WMoO6 (Amm2) by HSE06 -> calculated band gap 2.7 eV
C11H13N5 (C2/c) by HSE06 -> calculated band gap 3.4 eV